compound; case; theory; remark; mean Cu–Ta bond distance across the interface between added atoms and substrate [angstrom]
fcc Cu(100) under a thin melt-quenched Ta layer; layer of 26 atoms per nm², mean of 2 samples, 102 Å² surface cell; DFT-r2SCAN; a learned potential made the layer; 2.84